Simulation summary

magnesium tantalum oxide (Mg2Ta2O7) (#12) by r2SCAN => conduction-band effective mass 1.81 m_0
Na3TeF (#221), (001) biaxial strain, ε = +1% by PBEsol => conduction-band effective mass 0.23 m_0
tungsten aluminum oxide (WAlO4) (#12), (100) plane strained biaxially by +3%, remaining dimensions unchanged by LDA (remark: doubtful) => conduction-band effective mass 1.98 m_0
LaAlF6 (Fm-3m), +1% uniaxial strain along [110] by HSE06 => conduction-band effective mass 0.63 m_0
Ba2BiTaO6 (R-3) by r2SCAN => conduction-band effective mass 0.51 m_0
ScAl3S4F4 (#156) by r2SCAN+D3(BJ) => conduction-band effective mass 1.01 m_0
K-Al compound K2Al3 (#139) by HLE16 => conduction-band effective mass 0.31 m_0
magnesium zinc oxide (Mg4Zn3O7) (#166), (0001) biaxial strain, ε = -3% by r2SCAN => conduction-band effective mass 0.39 m_0
alpha-BaZrP2O8 by r2SCAN (remark: doubtful) => conduction-band effective mass 1.73 m_0
magnesium silver zirconium selenide (MgAg2ZrSe4) (#82), (001) plane strained biaxially by +3.6%, remaining dimensions unchanged by PBEsol => conduction-band effective mass 0.69 m_0
Ba2SnTe3 (P-3m1) by mBEEF => conduction-band effective mass 0.32 m_0
Al2Se3S2 (#8), [010] axis strained uniaxially by +2% by PBEsol => conduction-band effective mass 0.64 m_0
thallium hexachlorostannate (#225), (001) biaxial strain, ε = +1.5% by WC => conduction-band effective mass 0.44 m_0
AgBC4PN3 (#160), [11-20] axis strained uniaxially by +2.4% by HSE06 => conduction-band effective mass 3.13 m_0
AgCN (R3m) by GLLB-SC => conduction-band effective mass 0.79 m_0
C18H18Cl2N2O2 (P-1), -2% biaxial strain in the (010) plane by r2SCAN+D3(BJ) => conduction-band effective mass 3.45 m_0
cesium thallium aluminum chloride (Cs2TlAlCl6) (#225), (111) biaxial strain, ε = -1.5% by PBEsol (remark: doubtful) => conduction-band effective mass 0.40 m_0
Mo3Si5Ge (#5) by HSE12 => conduction-band effective mass 0.42 m_0
potassium ytterbium bromide (KYbBr3) (#221), (111) biaxial strain, ε = -0.75% by HSE06 => conduction-band effective mass 0.37 m_0
cesium manganese cobalt chloride (CsMnCoCl6) (#149) by HSE06 (remark: doubtful) => conduction-band effective mass 5.04 m_0
paraelectric barium aluminum oxide, (0001) plane strained biaxially by +2.4%, remaining dimensions unchanged by PBEsol => conduction-band effective mass 0.42 m_0
potassium gold phosphide (KAu2P) (#122), (001) biaxial strain, ε = +1.5% by MGGAC => conduction-band effective mass 0.22 m_0
osmium thallium bromide (OsTlBr6) (#166) by PBEsol (remark: doubtful) => conduction-band effective mass 1.04 m_0
Ba3As2S8 (#164), (0001) biaxial strain, ε = -0.75% by PBEsol => conduction-band effective mass 0.33 m_0